Calculated properties

With HSE06 on r2SCAN geometries, we obtain for an In atom (neighbours O at 2.09, 2.19, 2.20 and 2.34 Å; H at 2.02 Å; nearest metal Ga at 3.07 Å; 2.02 Å from the defect) with the most spin in its sphere at an O vacancy with one H 4.1 Å away (charge 0; as H on metal; the missing O was bonded to 1 In, 1 Ga and 1 Zn; the metals nearest to the vacant site are In at 2.2 Å, Zn at 2.3 Å, In at 2.5 Å, Zn at 2.5 Å and Zn at 3.2 Å) in InGaZnO4 quenched into the amorphous state at 3 K ps⁻¹ (remark: a learned potential made the glass; the structure isn't a minimum in HSE06; it may ionize in a larger cell; this form is never the stable one in HSE06) a s-like net spin within the atom's PAW radius of 0.087 electrons, a spin-up minus spin-down p occupancy of the atom's PAW sphere of 0.049 electrons and a local d spin magnetization in the PAW sphere of 0.007 electrons.